Computed values

Task: estimate the rSCAN result for RhCo in R-3m.
Answer: density of states N(E) averaged over approximately EF ± 0.4 eV 1.057 states/eV per atom, DOS spin polarization near EF -55.13 % and largest atomic spin magnetic moment 2.180 μ_B

Q: What does LDA give for cubic SnFeOs2 in Fm-3m?
A: The density of states N(E) averaged over approximately EF ± 0.2 eV is 1.137 states/eV per atom, the Fermi velocity averaged over the Fermi surface is 2.688 10⁵ m/s, the DOS spin polarization near EF is 8.39 % and the largest atomic spin magnetic moment is 2.692 μ_B.

Task: estimate the LDA result for monoclinic Cd8S2Se3Te3 in Pm.
Answer: theoretical electronic band gap 0.00 eV

Task: estimate the PBE+D3(BJ) result for trigonal Mo4S5Se3 in P3m1 (ε_biax = +2.4% in the (0001) plane).
Answer: volume per atom 18.9 Å³/atom

Q: What does PBEsol give for monoclinic Ni3CoSi8 in C2/m (under uniaxial strain of +1% in the [010] direction)?
A: The a-axis length is 12.55 Å, the cell parameter along the b axis is 3.831 Å, the cell length c is 6.522 Å, the density is 4.952 g cm⁻³, the ⟨dNN⟩ is 2.302 Å and the shortest bond length from Ni to its first coordination sphere is 2.302 Å.

Q: What does PBE give for In3GaP3As in R3m (+2% biaxial strain in the (0001) plane, other dimensions held)?
A: The strain-induced change in total energy is 8.655 meV per atom and the mean in-plane stress σ∥ (positive = tensile) is 2.557 GPa.

Task: estimate the PBE result for tetragonal Al4P3As in P-4m2.
Answer: lowest zone-center optical phonon frequency (negative if imaginary) 96.28 1/cm, mean electronic dielectric constant ε∞ 8.485 and directionally averaged long-wavelength refractive index 2.913

Task: estimate the PET-MAD-S 1.6 (machine-learned potential) result for monoclinic Al4GaInN6 in Cm.
Answer: Hill-averaged shear modulus GH 109.8 GPa, VRH Young's modulus 276.0 GPa, Hill-averaged Poisson ratio 0.257, Vickers hardness HV from an empirical formula 16.57 GPa, longitudinal wave speed cL in a polycrystal 8.561 km/s and transverse sound velocity vt of the polycrystalline aggregate 4.894 km/s

Q: What does PBE0 give for monoclinic RbCsGe2Cl6 in Pm?
A: The theoretical electronic band gap is 5.41 eV.

Q: What does GW (G₀W₀@PBE) give for wurtzite cuprous chloride?
A: The theoretical electronic band gap is 1.67 eV.
Experiment gives CuCl (phase not stated) a band gap of 3.43 eV (4.2 K).

Task: estimate the PBE+U result for orthorhombic Fe2RbF7 in Cmmm.
Answer: a-axis length 6.347 Å, cell parameter along the b axis 10.86 Å and cell length c 3.958 Å

Task: estimate the PBEsol result for Be2RuPt in P4/mmm (at 6 GPa).
Answer: lowest zone-center optical phonon frequency (negative if imaginary) 121.7 1/cm